{"formula": "ordered Cd0.8Zn0.2Se0.2Te0.8", "sg": "I-4m2", "case": "biaxial ε_∥ = -2.25%, (001) plane", "xc": "r2SCAN", "volume [Å³/atom]": 32.0}
{"formula": "InAgCu2Sn8", "sg": "I4/mmm", "xc": "MACE-MPA-0 (machine-learned potential)", "volume [Å³/atom]": 26.1}
{"formula": "Li8PoTe3", "sg": "Pm-3m", "xc": "r2SCAN+rVV10", "volume [Å³/atom]": 23.1}
{"formula": "In3Al2PSb4", "sg": "R3m", "case": "+3% biaxial strain in the (0001) plane", "xc": "GAM", "volume [Å³/atom]": 34.4}
{"formula": "CdPbF6", "sg": "R-3", "case": "biaxial ε_∥ = -1.5%, (0001) plane", "xc": "r2SCAN", "volume [Å³/atom]": 15.3}
{"formula": "ordered Mg0.5Zn0.5S", "sg": "R3m", "xc": "r2SCAN", "volume [Å³/atom]": 21.1}
{"formula": "Ru3Rh2Ag", "sg": "P3m1", "xc": "MACE-MPA-0 (machine-learned potential)", "volume [Å³/atom]": 14.5}
{"formula": "Mg5CdZn2O8", "sg": "P4/mmm", "case": "at 10 GPa", "xc": "MACE-MPA-0 (machine-learned potential)", "volume [Å³/atom]": 9.9}
{"formula": "ordered TiIn0.5Al1.5", "sg": "Cmmm", "xc": "PET-OMat-S (machine-learned potential)", "volume [Å³/atom]": 17.2}
{"formula": "LiHSe", "sg": "Ama2", "xc": "r2SCAN", "volume [Å³/atom]": 18.2}
{"formula": "TiRu2", "sg": "Fd-3m", "xc": "r2SCAN", "volume [Å³/atom]": 15.1}
{"formula": "PdAg3", "sg": "I4/mmm", "xc": "EAM (force field)", "volume [Å³/atom]": 16.3}
{"formula": "Cs2SICl3Br2", "sg": "Fmm2", "xc": "MACE-MPA-0+D3(BJ) (machine-learned potential)", "volume [Å³/atom]": 34.3}
{"formula": "CaMgSb", "sg": "I4/mmm", "xc": "r2SCAN", "volume [Å³/atom]": 26.7}
{"formula": "CaAg2Si2", "sg": "I4/mmm", "xc": "r2SCAN", "volume [Å³/atom]": 19.1}
{"formula": "MgAgCl3", "sg": "R-3", "case": "biaxial ε_∥ = +1.5%, (0001) plane", "xc": "r2SCAN", "volume [Å³/atom]": 22.6}